crystal & space group & system & method & remark & result & experiment \\
\hline
Na$_2$AgSbCl$_6$ & #146 & neutral V$_\text{Sb}$, relative to the pure elements, supercell of 40 atoms & r2SCAN meta-GGA & doubtful & formation enthalpy 3.60 eV & - \\
MnGa & #166 & - & r2SCAN meta-GGA & - & density of electronic states g(E) within roughly 0.4 eV on either side of the Fermi level 0.583 states/eV per atom; degree of spin polarisation around E$_F$ -36.26 %; largest local magnetic moment (spin contribution) 3.364 μ_B & - \\
MgRu$_2$Al$_3$ & - & film with its surfaces parallel to the (110) planes, around 9 Å in thickness, indices relative to the ordered structure's axes & HSE06 hybrid DFT & - & work function 4.42 eV & - \\
TiTa$_5$Pt$_2$ & #115 & neutral V$_\text{Ta}$ (next to 2 Ti), relative to the pure elements, supercell of 32 atoms & r2SCAN meta-GGA & - & formation enthalpy 2.73 eV & - \\
Hf3ZrN2 & C2/m & neutral H interstitial, 36-atom cell & HISS & - & density of electronic states g(E) within roughly 0.4 eV on either side of the Fermi level 0.420 states/eV per atom & - \\
Ti$_3$ZnN & #63 & P$_\text{N}$, 1/6 substitution & HSE06 hybrid DFT & - & density of electronic states g(E) within roughly 0.4 eV on either side of the Fermi level 0.419 states/eV per atom & - \\
Cs$_3$KAg$_2$Sb$_2$ & #6 & Au$_\text{Ag}$, 1/8 substitution & DD-PBE0 & - & calculated widest band gap in the vicinity of the Fermi level 1.857 eV; calculated energy gap between occupied and unoccupied states 1.857 eV & - \\
Mg$_5$VO$_6$ & #12 & neutral Vac$_\text{Mg}$ (site 1 of 3), relative to the pure elements, supercell of 36 atoms & r2SCAN meta-GGA & doubtful & formation enthalpy 2.12 eV & - \\
BaAgBi & #187 & neutral V$_\text{Ag}$, 24-atom supercell & r2SCAN+SOC & - & density of electronic states g(E) within roughly 0.4 eV on either side of the Fermi level 0.293 states/eV per atom & - \\
WMoSe$_2$Te$_2$ & #12 & - & SevenNet-l3i5+D3(BJ) (machine-learned potential) & - & cell volume per atom 22.1 Å³ per atom & - \\
ZnAl2O4 spinel & Fd-3m & Sc substituting for Al, 1 in 16 & DFT (PBEsol) & - & substitutional energy -0.51 eV & - \\
BaBi$_2$O$_6$(11$\bar{2}$0) slab & #162 & 11.2 Å slab & mBEEF & - & calculated electronic band gap 1.62 eV & bulk BaBi2O6 (P-31m): optical gap 1.93 eV (diffuse reflectance) \\